First-principles data

triclinic C11H16N4O2S in No. 2 by r²SCAN+rVV10 -> electron effective mass for density of states calculations 10 m₀, 300 K effective density of conduction-band states N_C 8.4e+20 cm^-3, ΔE to next CB 0.27 eV, hole mass 7.9 m₀, hole DOS mass m_dh 6.0 m₀, effective DOS N_v (T = 300 K) 3.7e+20 cm^-3
orthorhombic LiCuMnCl4 in No. 74 by r²SCAN+U -> electron effective mass for density of states calculations 1.1 m₀, 300 K effective density of conduction-band states N_C 2.7e+19 cm^-3, energy of the next same-spin conduction band above the lowest conduction band 0.30 eV, hole mass 7.6 m₀, hole DOS mass m_dh 6.2 m₀, effective DOS N_v (T = 300 K) 3.8e+20 cm^-3
orthorhombic AgTaP2O6(P2O7) in No. 19 by r2SCAN -> electron effective mass for density of states calculations 9.1 m₀, 300 K effective density of conduction-band states N_C 6.9e+20 cm^-3, ΔE to next CB 0.00 eV, hole mass 33 m₀, hole DOS mass m_dh 13 m₀, effective DOS N_v (T = 300 K) 1.2e+21 cm^-3
orthorhombic Ca2GeP2 in No. 36 by r2SCAN -> electron effective mass for density of states calculations 0.87 m₀, 300 K effective density of conduction-band states N_C 2e+19 cm^-3, ΔE to next CB 0.00 eV, hole mass 0.31 m₀, hole DOS mass m_dh 0.53 m₀, effective DOS N_v (T = 300 K) 9.6e+18 cm^-3